Relaxed structures from a DFT study of the aqueous cleavage of the Hf-O bond of Hf(OH)3-OY(OH)2(H2O) (a cluster model of doped or mixed HfO2) by HF2⁻; 3 further explicit waters

They can include metastable forms and fragments. Learned potentials proposed many of the starting structures.

An intermediate (2 F, 14 H, 1 Hf, 10 O and 1 Y atoms, charge -1, singlet), relaxed in B3LYP-D4 in a continuum of water:
28
pbc="F F F"
O 0.24 -2.355 -0.407
Y -1.39 -0.899 -0.92
O -2.435 -1.464 -2.702
O -2.166 1.34 -0.431
O 0.452 0.433 -1.34
Hf 1.688 1.327 0.143
O 2.145 2.954 -0.956
O -0.075 2.089 0.993
O 1.273 -0.626 1.247
F 3.308 0.307 -0.573
F 2.724 1.844 1.8
O -2.446 -1.458 0.932
O 2.71 -2.257 -1.541
O -0.968 -0.008 2.654
H 0.954 -1.385 0.648
H -3.097 -2.153 -2.847
H 1.798 -2.353 -1.159
H -2.975 1.39 0.101
H 1.593 3.743 -1.046
H -0.061 2.9 1.52
H 2.994 -1.373 -1.236
H -1.438 1.742 0.136
H 0.393 0.937 -2.166
H -3.386 -1.248 1.025
H 0.533 -0.508 1.9
H 0.015 -3.2 0.008
H -0.807 0.823 2.152
H -1.577 -0.541 2.064

An intermediate (2 F, 14 H, 1 Hf, 10 O and 1 Y atoms, charge -1, singlet), relaxed in B3LYP-D4 in a continuum of water:
28
pbc="F F F"
O -0.607 1.182 -1.638
Y -1.943 -0.207 -0.164
O -3.653 0.723 -1.136
O -3.1 -1.562 1.072
O 0.096 -0.833 0.788
Hf 2.073 -0.981 0.022
O 1.896 0.785 -1.132
O 2.633 0.192 1.675
O 0.878 2.141 2.146
F 2.268 -2.749 1.028
F 4.01 -1.197 -0.554
O -1.318 -1.828 -1.787
O 1.271 -1.957 -1.667
O -1.615 1.584 1.37
H 0.392 1.059 -1.489
H 0.926 2.344 3.091
H -2.042 2.434 1.189
H -4.056 -1.694 1.1
H 1.551 1.41 1.996
H 3.544 0.499 1.779
H 1.622 -1.748 -2.544
H -0.303 -1.931 -1.774
H -3.711 1.447 -1.771
H -1.684 -2.718 -1.671
H 2.276 1.59 -0.755
H -0.752 1.095 -2.592
H 0.029 -0.872 1.754
H -0.681 1.792 1.665

The reactants' complex (2 F, 14 H, 1 Hf, 10 O and 1 Y atoms, charge -1, singlet), relaxed in B3LYP-D4 in a continuum of water:
28
pbc="F F F"
O 1.308 -0.511 -2.393
Y 1.032 -1.692 -0.383
O -0.944 -2.422 -1.489
O -2.614 0.816 2.029
O -0.288 -0.754 1.178
Hf -0.726 1.354 1.509
O -1.373 1.383 -0.654
O -1.046 3.359 1.545
O 0.195 1.37 3.316
F 0.776 1.914 -2.013
F -2.581 -0.568 -1.63
O 2.684 -0.498 0.477
O 1.648 -3.726 -0.126
O 1.278 1.647 0.521
H 0.819 -0.826 -3.168
H -1.387 -3.207 -1.136
H -2.986 -0.066 1.902
H 2.442 -4.026 0.334
H -0.639 1.609 -1.288
H -1.551 3.887 0.914
H 0.657 0.619 3.711
H -0.939 -1.348 1.58
H 1.921 0.846 0.562
H 3.552 -0.388 0.065
H 1.104 0.483 -2.304
H -1.659 -1.686 -1.56
H 1.195 1.845 -0.454
H -1.876 0.585 -1.047
